First-principles data

hybrid DFT (HSE06) predicts that Sr2SiTe2S2 (P21/m) has a calculated E_gap of 1.72 eV.
hybrid DFT (HSE06) gives K2CaSi4O10 (P-1) a calculated minimum direct band gap of 6.23 eV and a calculated SOC-corrected band gap of 6.19 eV.
r²SCAN+rVV10 predicts that CrTeCl (P3m1) has a largest on-site spin moment (sphere-integrated) of 3.09 μB.
DFT (r2SCAN) gives Na4SnS4 (P-421c) a first-order pressure coefficient of the electronic gap of 39.7 meV/GPa, a calculated band gap volume deformation potential of -1.00 eV, a calculated slope of the minimum direct gap vs. ln(V/V0) of -1.00 eV and a bulk modulus (K) of 25.2 GPa.
DFT (r2SCAN) predicts that YPd2Ag3 (P6/mmm) has a V/N of 19.1 Å3/atom.
r²SCAN+rVV10 predicts that Cs5Au2HCl (Cmcm) has a calculated SOC-corrected band gap of 0.00 eV.
DFT (r2SCAN) gives Pt3Zn4 (R-3m) a real permittivity ε′ at 633 nm of -8.3 and an ε2 at 633 nm of 15.
r²SCAN+rVV10 gives Sr3Pd2Sb4 (C2/m) a product of resistivity and electron mean free path along the least favourable axis of 49.3 ×10⁻¹⁶ Ω m².
r²SCAN+rVV10 shifted to the HSE06 gap gives PdSiTe3 (C2/m) a static refractive index n(0) of 3.37, an electronic contribution to the dielectric constant of 11.4, an optical constant n at 589 nm of 4.75, a zero-frequency electronic birefringence Δn(0) of 0.633, a birefringence Δn at 589 nm of 2.316 and a lowest photon energy with direct absorption coefficient α_dir ≥ 1 μm⁻¹ of 1.49 eV.
r²SCAN shifted to the HSE06 gap predicts that Na4SnO4 (sodium orthostannate) (P-1) has a static refractive index n(0) of 1.66, an electronic contribution to the dielectric constant of 2.76, an optical constant n at 589 nm of 1.70, a zero-frequency electronic birefringence Δn(0) of 0.036, a birefringence Δn at 589 nm of 0.040 and an Abbe no. of 21.
DFT (r2SCAN) predicts that BaPtAuSn2 (P4/nmm) has a real permittivity ε′ at 633 nm of -9.4 and an ε2 at 633 nm of 15.
r²SCAN+rVV10 predicts that BaPb2(BO3)2 (P-3) has a minimum B–O interatomic distance of 1.38 angstrom, a minimum Pb–O interatomic distance of 2.19 angstrom and a minimum Ba–O interatomic distance of 2.69 angstrom.
DFT (r2SCAN) gives EuRh2P2 (I4/mmm) an electronic density of states at the Fermi level N(EF) of 0.78 per eV per atom.
DFT (r2SCAN) predicts that La3MnIn3Ge2 (P-62m) has an avg. Bader charge (La) of 1.35 e, an avg. Bader charge (Mn) of -0.08 e, an avg. Bader charge (In) of -0.41 e and an avg. Bader charge (Ge) of -1.36 e.
DFT (r2SCAN) gives Sr3LaAl8 (P3m1) a spectral extent of optical hyperbolicity of 0.00 eV and a mean imaginary part of the interband dielectric function from 800 to 2500 nm of 42.
DFT (r2SCAN) predicts that Mg6PdBi2 (P-62m) has a mean imaginary part of the interband dielectric function from 800 to 2500 nm of 20.